At the HSE06 on r2SCAN geometries level, Co dopant on the Ge lattice site at the Shockley partial with 90° between its line and Burgers vector in Ge [No. 227] (Burgers vector 1/6⟨112⟩, line along ⟨110⟩, glide plane (111), core structure: glide set, with the double-period reconstruction, one defect per 16.1 Å of line) (remark: the same calculation in r2SCAN missed its lab check in Si; an electronic state is unsure) shows a dislocation binding energy for a Fermi level 0.04 eV above the valence band maximum, positive if attractive of 0.86 eV and a dislocation binding energy for a Fermi level 0.61 eV above the valence band maximum, positive if attractive of 0.58 eV.
According to HSE06 on r2SCAN geometries, F_C at the C core of the basal-plane 90° Shockley partial dislocation in CSi [No. 186] (4H polytype, Burgers vector 1/3⟨1-100⟩, line along ⟨11-20⟩, glide plane (0001), core structure: glide set, with the double-period reconstruction, one defect per 12.3 Å of line) (remark: the same calculation in r2SCAN missed its lab check in Si) has a dislocation binding energy for a Fermi level 0.49 eV above the valence band maximum, positive if attractive of 2.36 eV and a dislocation binding energy for a Fermi level 2.91 eV above the valence band maximum, positive if attractive of 4.16 eV.
At the r²SCAN level, K_i at the 90° Shockley partial in Si [No. 227] (Burgers vector 1/6⟨112⟩, line along ⟨110⟩, glide plane (111), core structure: glide set, with the double-period reconstruction, one defect per 15.4 Å of line) (remark: this method missed its lab check) shows a defect–dislocation binding energy for q = +1, positive for attraction of 2.87 eV.
At the HSE06 on r2SCAN geometries level, Cu substituting for Ga at the Ga core of a 90° Shockley partial in AsGa [No. 216] (Burgers vector 1/6⟨112⟩, line along ⟨110⟩, glide plane (111), core structure: glide set, with the double-period reconstruction, one defect per 16.0 Å of line) (remark: the same calculation in r2SCAN missed its lab check in Si) shows an Eb to the dislocation (Eb > 0 attractive), EF at midgap, q_core = 0, q_bulk = -2 of 0.81 eV, a defect–dislocation binding energy for q = 0, positive for attraction of 1.56 eV and a defect–dislocation binding energy for q = -2, positive for attraction of -0.16 eV.
According to dielectric-dependent r2SCAN hybrid on r2SCAN geometries, Al on Ga's site at the threading screw (c-type) dislocation in GaN [P63mc] (Burgers vector [0001], line along [0001], lowest core structure found, one defect per 10.4 Å of line) (remark: the same calculation in r2SCAN missed its lab check in Si) has a defect–dislocation binding energy for q = 0, positive for attraction of 0.09 eV.
At the RPBE on PBEsol geometries level, Fe_W at the 1/2⟨111⟩ screw dislocation in W [No. 229] (Burgers vector b = 1/2⟨111⟩, ξ = ⟨111⟩, linear defect density of 1 per 8.2 Å) (remark: the same calculation in r2SCAN missed its lab check) shows a segregation energy to the dislocation, sign chosen so that positive means attraction of 0.50 eV.